{"compound": "amorphous HfO₂ capacitor with TaN(001) electrodes", "system": "mean line of the regular Ta atoms inside the electrode in a stack", "method": "PBEsol ΔSCF on r2SCAN geometries", "remark": "one small model of the interface", "Ta 4f XPS binding energy difference (solid vs. Fermi level minus gas-phase TaF₅ vs. vacuum level) [eV]": -11.33}